At the HSE level, the B_C–B_C complex in 4H-silicon carbide (4H polytype, charge +1, spin 1/2, on the quasi-cubic site of C and the quasi-cubic site of C, about C1 symmetry, nucleus: Si with 2 C at 1.83 to 1.84 Å and 2 B at 1.97 to 1.98 Å, 1.98 Å from the atom with the most spin) (remark: probably depends on the cell's size; the isotropic part lacks core polarization) shows a principal ²⁹Si hyperfine value (smallest in size) of 8.32 MHz, a principal ²⁹Si hyperfine value (middle in size) of 12.5 MHz and a principal ²⁹Si hyperfine value (largest in size) of 20.2 MHz.
At the HSE level, the Pt_i defect in β-silicon nitride [P63/m] (charge -1, spin 1/2, about C3h symmetry, nucleus: Si with 4 N at 1.76 to 1.78 Å, 2.58 Å from the atom with the most spin, mean of 3 alike) (remark: this charge is never the stable one; the isotropic part lacks core polarization) shows a principal ²⁹Si hyperfine value (smallest in size) of 0.82 MHz, a principal ²⁹Si hyperfine value (middle in size) of 9.09 MHz and a principal ²⁹Si hyperfine value (largest in size) of 9.21 MHz.
According to HSE, the Mg_Si defect in silicon (Si) (charge -1, spin 1/2, about C3v symmetry, nucleus: Si with 4 Si at 2.34 to 2.36 Å, 6.17 Å from the atom with the most spin, mean of 3 alike) (remark: the isotropic part lacks core polarization) has a principal ²⁹Si hyperfine value (smallest in size) of -2.90 MHz, a principal ²⁹Si hyperfine value (middle in size) of -3.08 MHz and a principal ²⁹Si hyperfine value (largest in size) of -10.2 MHz.
At the HSE level, the V_O–Mg_Si complex in alpha-quartz silica [P3221] (charge -1, spin 1/2, about C1 symmetry, nucleus: Si with 3 O at 1.61 to 1.62 Å, with the most spin) (remark: the isotropic part lacks core polarization) shows a principal ²⁹Si hyperfine value (smallest in size) of -939 MHz, a principal ²⁹Si hyperfine value (middle in size) of -940 MHz and a principal ²⁹Si hyperfine value (largest in size) of -1102 MHz.
According to HSE, the V_Si–V_Ge complex in zinc-blende Si0.5Ge0.5 (an ordered alloy, charge -3, spin 1/2, about C1 symmetry, nucleus: Si with 3 Ge at 2.48 to 2.60 Å and 1 Si at 2.80 Å, 4.29 Å from the atom with the most spin) (remark: sensitive to the k-mesh; rough, as it's sensitive to the k-mesh; the isotropic part lacks core polarization) has a principal ²⁹Si hyperfine value (smallest in size) of 54.7 MHz, a principal ²⁹Si hyperfine value (middle in size) of 59.6 MHz and a principal ²⁹Si hyperfine value (largest in size) of 62.3 MHz.
According to HSE, the H_i defect in disilicon dinitride oxide (Si2N2O) [Cmc21] (charge 0, spin 1/2, about Cs symmetry, nucleus: Si with 1 O at 1.62 Å and 3 N at 1.72 to 1.73 Å, 2.87 Å from the atom with the most spin, mean of 2 alike) (remark: this charge is never the stable one; the isotropic part lacks core polarization) has a principal ²⁹Si hyperfine value (smallest in size) of -0.76 MHz, a principal ²⁹Si hyperfine value (middle in size) of -0.80 MHz and a principal ²⁹Si hyperfine value (largest in size) of -2.37 MHz.